## PbSnGe2Se4 [Pm], with +2.25% equibiaxial strain parallel to (001) in the ordered crystal's frame
rVV10 results
lattice parameter along the a axis: 4.625 angstrom
b: 4.242 angstrom
c-axis length: 11.50 angstrom

## Cs2PtBr6, (110) film, about 8 Å thick, with H for the outermost Br
HSE06 results
computed energy band gap: 3.7 eV

## ordered In0.4Al0.6As [Imm2]
PBE0@PBE results
computed energy band gap: 2.2 eV

## AlW2 [Fmmm], (001) surface, 19.6 Å film
PBEsol results
DOS within ~0.2 eV of EF: 0.717 states/eV per atom

## NaLiNb2O6 [R3], neutral Li interstitial, 40-atom cell
PBE results
remark: doubtful
total spin moment ms of the cell: 0.242 μB
largest on-site spin moment: 0.041 μB

## ordered InSb0.75As0.25 [P-43m], neutral interstitial H (H_i), 32-atom simulation cell, with respect to the elemental phases
revPBE+D3(BJ) results
remark: doubtful: it includes the strain energy of another functional's geometry
E_f: 0.8 eV

## Sn2CdMgO6 [R3], Ta atom occupying a Sn lattice site (Ta_Sn) (site 1 of 2), 1 in every 8 substituted
r2SCAN results
lattice parameter along the a axis: 5.402 angstrom
c-axis length: 14.43 angstrom
average distance from the dopant site to its 6 nearest neighbors: 2.012 angstrom
atomic volume change ΔΩ/Ω0: 0.660 %

## FeCrO3 [R32], Mn atom occupying a Cr lattice site (Mn_Cr), 1 in every 8 substituted
PBEsol results
ΔE_sub: 0.7 eV

## Mo2W2S5Se3 [Cm], Cr atom occupying a Mo lattice site (Cr_Mo) (next to 5 S and 1 Se), 1 in every 4 substituted
PBE+D3(BJ) results
remark: doubtful
ΔE_sub: 0.8 eV

## NiPdSi2(100) slab [Pmn21], film 5.1 angstroms in thickness
PBE results
vacuum work function: 4.5 eV

## delafossite LaCuO2 [R-3m], (11-20) surface, 5.7 Å film
r2SCAN results
valence band maximum below the vacuum level: 3.3 eV

## BiSbTe3 [R3m], two-dimensional structure, layer count 2
SevenNet-0+D3(BJ) (machine-learned potential) results
cleavage energy Ecl: 0.4 J m⁻²

## TiNbO4, (100) film, about 10 Å thick ({110} on the underlying tetragonal axes), with S for the outermost O
AM05 results
vacuum work function: 5.2 eV

## SnHfSi2O8 [Fmm2]
TPSS results
remark: doubtful
harmonic mean of the directional hole effective masses: 2.387 m0

## TiBaO3 [C2221], neutral O-site vacancy (V_O) (site 5 of 5), cell size N_atoms = 30
PBE results
average displacement of first-nearest-neighbor atoms away from the defect site: 0.115 angstrom
maximum change in position of a host atom: 0.257 angstrom

## SnBeAs2(11-20) slab [R3m], film 3.9 angstroms in thickness
LDA results
valence band maximum below the vacuum level: 5.3 eV

## GeSi2 [P-3m1], neutral Si self-interstitial (Si_i), supercell of 24 atoms, under silicon-rich conditions
SevenNet-0 (machine-learned potential) results
E_f: 2.6 eV

## Cu2ZnSnSe2S2 [P1]
MS2 results
remark: doubtful: it includes the strain energy of another functional's geometry
enthalpy of formation: -0.4 eV/atom

## Sn4PbSe5 [I4/mmm], As atom occupying a Se lattice site (As_Se) (next to 4 Pb and 2 Sn), As doping level: 4%
PBE results
lattice parameter along the a axis: 4.313 angstrom
c-axis length: 30.23 angstrom
average distance from the dopant site to its 6 nearest neighbors: 2.950 angstrom
atomic volume change ΔΩ/Ω0: -0.112 %

## Al3GaO6 [R3], Cd substituting for Ga, 1 in 4
PBE results
total spin moment ms of the cell: 1 μB
largest on-site spin moment: 0.103 μB

## Ti2PbBaO6 [I4mm]
LAK results
remark: doubtful: it includes the strain energy of another functional's geometry
enthalpy of formation: -3.0 eV/atom

## Zr2CaBaO6 [Fm-3m]
PBE results
remark: doubtful: the cell and its end members may not have kept one structure
mixing enthalpy with respect to Pm-3m BaZrO3 and Pm-3m CaZrO3: 6.431 meV/atom

## ordered GaTe0.5Se0.5 [P-6m2]
PBE+D3(BJ) results
lattice parameter along the a axis: 3.935 angstrom
c-axis length: 16.43 angstrom

## MoW2Ge3Si3 [Cm]
PET-MAD-S 1.6 (machine-learned potential) results
enthalpy of formation: -0.1 eV/atom

## alpha-TiCl3
LDA results
magnetic moment: 0.2 Bohr magnetons per atom

## Zr3CN2(010) slab [Immm], film 9.3 angstroms in thickness
PBEsol results
vacuum work function: 2.6 eV

## Ga2CaP2(11-20) slab [P63/mmc], film 7.7 angstroms in thickness
PBE+D3 results
remark: doubtful: it includes the strain energy of another functional's geometry
specific surface energy: 1.1 J m⁻²

## CdSb [Pbca], (001) surface, 8.7 Å film
LDA results
valence band maximum below the vacuum level: 4.7 eV

## BiF5 [I4/m]
PBE+D3(BJ) results
orientationally averaged electronic relative permittivity εr,∞: 2.679
directionally averaged long-wavelength refractive index: 1.637

## RuO2(110) slab [I41/amd], film 5.4 angstroms in thickness
PBEsol results
average distance from each atom to its closest neighbor: 1.878 angstrom
slab thickness d between the centres of the outermost atoms: 3.809 angstrom
shortest nearest-neighbor distance: 1.861 angstrom

## PbSrGeO4 [P212121]
PBE results
enthalpy of formation: -2.0 eV/atom

## Cu3Zr2Zn [P-3m1]
PBE results
remark: doubtful: it includes the strain energy of another functional's geometry
mixing enthalpy with respect to Pm-3m CuZr and Pm-3m CuZn: -58.32 meV/atom